| formula | space group | theory | energy of formation [eV per atom] |
|---|---|---|---|
| Y2ZrPd9 | P4/mmm | r²SCAN | -0.88 |
| tetragonal Li2MgSnS4 | I-4 | r²SCAN | -1.22 |
| tetragonal Li2CuSbS4 | I-42m | r²SCAN | -0.75 |
| monoclinic Rb4AcNp3O12 | C2/m | r²SCAN+U | -2.90 |
| monoclinic Co3Ni2Ga3 | Pm | r²SCAN | -0.21 |
| TiCoC | P-62m | r²SCAN | -0.43 |
| hexagonal Ti6MnBi2 | P-62m | r²SCAN | -0.15 |
| trigonal RbAgNpBr6 | P-31c | r²SCAN+U | -1.47 |
| YNbPd2Sn2 | Pmn21 | r²SCAN | -0.68 |
| K6MnF8 | Fm-3m | r²SCAN+U | -2.96 |
| Na2In2RhO6 | C2/m | r²SCAN | -1.56 |
| orthorhombic Tl3Mg2Cl7 | Cmmm | r²SCAN+rVV10 | -1.72 |